With r2SCAN molecular dynamics, we obtain for one impact of a neutral 5 eV H atom on (2×1)-reconstructed silicon (100) surface with one fluorine atom bonded to each dimer atom (incident along the surface normal, aim point 0.1 Å from the topmost Si, trajectory 0.59 Å from F (1.5 Å above the top) and 0.10 Å from a top Si, T = 0 K) (remark: the total energy wasn't well conserved; one trajectory, not a mean) a kinetic energy of the atoms that stay (at the run's end, after 148 fs) of 0.63 eV, a gain in potential energy (at the run's end, after 148 fs) of 1.30 eV and an energy carried off by the damping that stands for the surrounding solid (at the run's end, after 148 fs) of 0.04 eV.

With r2SCAN molecular dynamics, we obtain for one impact of a neutral 25 eV Cl atom on single-layer MoS2 (0 K slab, normal-incidence trajectory whose line lies 1.44 Å and 1.89 Å from two S atoms at the top) (remark: the total energy wasn't well conserved; one trajectory, not a mean) a kinetic energy of the atoms that stay (at the run's end, after 700 fs) of 8.82 eV, a gain in potential energy (at the run's end, after 700 fs) of 9.76 eV and an energy carried off by the damping that stands for the surrounding solid (at the run's end, after 700 fs) of 5.89 eV.

With r2SCAN molecular dynamics, we obtain for one impact of a neutral 25 eV O atom on bare Ru(0001) (incident along the normal, aimed at a point 0.1 Å from the highest Ru atom, on a line that passes 0.10 Å from Ru at the top and 1.48 Å from Ru 2.0 Å below the top, slab at 0 K) (remark: the pseudopotentials make the closest collision's repulsion too high; one trajectory, not a mean) a kinetic energy of the atoms that stay (at the run's end, after 128 fs) of 4.69 eV, a gain in potential energy (at the run's end, after 128 fs) of 6.06 eV and an energy carried off by the damping that stands for the surrounding solid (at the run's end, after 128 fs) of 0.28 eV.

Calculations on one impact of a neutral 35 eV Ar atom on initially bare Cu(111), after adding 9.1 Cl per nm² (incident along the normal, on a line that passes 0.84 Å from Cl 1.6 Å above the top and 0.17 Å from Cu 0.4 Å below the top, slab at 0 K) with r2SCAN molecular dynamics (remark: the adsorbed layer starts crowded, so much of this may come from its strain's release; collision chains can meet their periodic images in this cell; one trajectory, not a mean) yield a kinetic energy of the atoms that stay (at the run's end, after 235 fs) of 11.21 eV, a gain in potential energy (at the run's end, after 235 fs) of 10.82 eV and an energy carried off by the damping that stands for the surrounding solid (at the run's end, after 235 fs) of 8.95 eV.

Calculations on one impact of a neutral 15 eV Ar atom on clean W(110) dosed with 14.2 F atoms per nm² (incident along the normal, aimed at a point 0.1 Å from the middle of the widest gap between the top atoms, on a line that passes 1.92 Å from F 1.6 Å above the top and 1.74 Å from F 1.2 Å above the top, slab at 0 K) with r2SCAN molecular dynamics (remark: one trajectory, not a mean) yield a kinetic energy of the atoms that stay (at the run's end, after 180 fs) of 3.85 eV, a gain in potential energy (at the run's end, after 180 fs) of 5.39 eV and an energy carried off by the damping that stands for the surrounding solid (at the run's end, after 180 fs) of 0.55 eV.

With r2SCAN molecular dynamics, we obtain for one impact of a neutral 25 eV Ar atom on β-Si3N4(0001) with 6.0 NH2/nm² and 6.0 NH/nm², then 2.7 HCl/nm² added (incident along the normal, on a line that passes 1.67 Å from Cl 1.9 Å above the top and 1.51 Å from H 0.5 Å above the top, slab at 0 K) (remark: one trajectory, not a mean) a kinetic energy of the atoms that stay (at the run's end, after 366 fs) of 4.49 eV, a gain in potential energy (at the run's end, after 366 fs) of 4.92 eV and an energy carried off by the damping that stands for the surrounding solid (at the run's end, after 366 fs) of 10.27 eV.

Calculations on one impact of a neutral 50 eV Ar atom on a-SiO2 surface model carrying 1.4 free OH per square nanometre (incidence angle 75° to the normal, impact parameters 1.09 Å (O, 0.7 Å below the top) and 0.87 Å (Si, 1.7 Å below the top), 0 K) with r2SCAN molecular dynamics (remark: the total energy wasn't well conserved; one trajectory, not a mean; a learned potential made the glass) yield a kinetic energy of the atoms that stay (at the run's end, after 369 fs) of 8.59 eV, a gain in potential energy (at the run's end, after 369 fs) of 10.19 eV and an energy carried off by the damping that stands for the surrounding solid (at the run's end, after 369 fs) of 7.81 eV.

Calculations on one impact of a neutral 25 eV Kr atom on bare m-HfO2(-111) surface (perpendicular impact, aimed 0.80 Å laterally from an O atom lying 1.2 Å beneath the top and 1.59 Å from a Hf atom 1.2 Å beneath the top, 0 K slab) with r2SCAN molecular dynamics (remark: one trajectory, not a mean) yield a kinetic energy of the atoms that stay (at the run's end, after 340 fs) of 7.77 eV, a gain in potential energy (at the run's end, after 340 fs) of 7.74 eV and an energy carried off by the damping that stands for the surrounding solid (at the run's end, after 340 fs) of 6.46 eV.